Ba3Sn2Sb4 (C2/m), 119Sn Mössbauer parameters; r2SCAN+rVV10; isomeric shift of Sn referred to CaSnO3 or SnO2 2.87 mm/s; tin quadrupole splitting Δ 0.69 mm/s; EFG tensor eigenvalue Vzz for Sn -8.22 ×10²¹ V/m²; (Vxx − Vyy)/Vzz at the Sn site 0.25
MnFe2SnN (P4/mmm), 119Sn Mössbauer spectrum; DFT (r2SCAN); isomeric shift of Sn referred to CaSnO3 or SnO2 1.72 mm/s; tin quadrupole splitting Δ -0.47 mm/s; EFG tensor eigenvalue Vzz for Sn 5.68 ×10²¹ V/m²; (Vxx − Vyy)/Vzz at the Sn site 0.00